First-principles data

- InTe, 2D sheet, 2L, θ = 180°, Te atop In: r2SCAN electron affinity 4.02 eV
- Zn4S2TeSe (#115), 2/2 superlattice: PBEsol density 5.031 g/cm³, mean distance to the nearest neighbour 2.391 Å, lattice constant a 3.970 Å, lattice constant c 22.29 Å, mean distance from Se to its 4 nearest neighbours 2.434 Å, mean distance from Te to its 4 nearest neighbours 2.569 Å